{"compound": "FeYC", "space_group": "P42/mmc", "method": "r2SCAN", "energy of formation [eV per atom]": -0.28}
{"compound": "Zn3Co2Sc", "space_group": "Cmmm", "method": "r2SCAN", "energy of formation [eV per atom]": -0.14}
{"compound": "Hg2SnCl6", "space_group": "C2/m", "method": "r2SCAN", "energy of formation [eV per atom]": -0.89}
{"compound": "Rb2PdO2", "space_group": "Immm", "method": "PBEsol", "energy of formation [eV per atom]": -1.01}
{"compound": "TaK3F8", "space_group": "P63mc", "method": "HSE06", "energy of formation [eV per atom]": -3.25}
{"compound": "Hg3SiTe2F6", "space_group": "P-3m1", "system": "non-spin-polarized", "method": "r2SCAN", "energy of formation [eV per atom]": -2.02}
{"compound": "Sn2PbO6", "space_group": "Cm", "method": "r2SCAN", "energy of formation [eV per atom]": -1.50}
{"compound": "PdTe", "space_group": "Fm-3m", "method": "PBEsol", "energy of formation [eV per atom]": -0.29, "measured": "PdTe (P63/mmc): formation enthalpy = -9 kcal/mol (298 K)"}
{"compound": "BaInGaP2", "space_group": "P-6m2", "method": "r2SCAN", "energy of formation [eV per atom]": -0.74}
{"compound": "KAgCl2", "space_group": "Pmn21", "method": "r2SCAN+rVV10", "energy of formation [eV per atom]": -1.45}
{"compound": "Rb4Pt2In", "space_group": "R-3m", "method": "r2SCAN+rVV10", "energy of formation [eV per atom]": -0.01}
{"compound": "Na2MgSnS4", "space_group": "P2/m", "method": "r2SCAN", "energy of formation [eV per atom]": -1.20}
{"compound": "TlPtCs", "space_group": "P21/m", "system": "non-spin-polarized", "method": "r2SCAN", "energy of formation [eV per atom]": -0.25}
{"compound": "KAlSiS4", "space_group": "I222", "method": "r2SCAN+rVV10", "energy of formation [eV per atom]": -1.24}
{"compound": "NbGaSr2O6", "space_group": "R-3m", "method": "r2SCAN+rVV10", "energy of formation [eV per atom]": -3.02}
{"compound": "TiP2S6", "space_group": "R3", "method": "r2SCAN+rVV10", "energy of formation [eV per atom]": -0.68}
{"compound": "PtIrFe2", "space_group": "I4/mmm", "method": "r2SCAN", "energy of formation [eV per atom]": -0.27}
{"compound": "zinc-blende MnSe", "space_group": "F-43m", "method": "r2SCAN+rVV10", "energy of formation [eV per atom]": -0.91, "measured": "MnSe (α, Fm-3m): formation enthalpy = -177.9 kJ/mol (298 K)"}
{"compound": "Ru7Ti5Sb3", "space_group": "R3m", "method": "r2SCAN", "energy of formation [eV per atom]": -0.65}
{"compound": "elpasolite Cs2NaYBr6", "space_group": "Fm-3m", "method": "r2SCAN+rVV10", "energy of formation [eV per atom]": -2.11}
{"compound": "Cd2Cl3", "space_group": "C2/m", "method": "r2SCAN+rVV10", "energy of formation [eV per atom]": -1.23}
{"compound": "Mo3ScB6", "space_group": "Amm2", "method": "r2SCAN", "energy of formation [eV per atom]": -0.60}
{"compound": "YbSiF6", "space_group": "R-3", "method": "r2SCAN", "energy of formation [eV per atom]": -3.67}
{"compound": "WHg2O4", "space_group": "C2/c", "method": "r2SCAN+rVV10", "energy of formation [eV per atom]": -1.51, "measured": "WHg2O4 (phase not stated): formation enthalpy = -958 kJ/mol, or -1.42 eV/atom (298 K)"}
{"compound": "AlKH2F2", "space_group": "P4/mmm", "method": "r2SCAN+rVV10", "energy of formation [eV per atom]": -1.93}
{"compound": "AlTlO2", "space_group": "Fd-3m", "method": "r2SCAN", "energy of formation [eV per atom]": -2.27}
{"compound": "Sn2CuLi", "space_group": "P-3m1", "method": "r2SCAN", "energy of formation [eV per atom]": -0.11}
{"compound": "Li3NiNCl", "space_group": "P-6m2", "method": "r2SCAN", "energy of formation [eV per atom]": -0.80}
{"compound": "Na2AlO2", "space_group": "R-3m", "method": "PBEsol", "energy of formation [eV per atom]": -1.95}
{"compound": "CsWO2(AsO4)", "space_group": "Fddd", "method": "PBE0", "energy of formation [eV per atom]": -1.84}
{"compound": "ZrCuNaSe3", "space_group": "Pnma", "method": "HSE06", "energy of formation [eV per atom]": -1.24}
{"compound": "NiNa2Se2", "space_group": "Cmc21", "method": "r2SCAN", "energy of formation [eV per atom]": -0.88}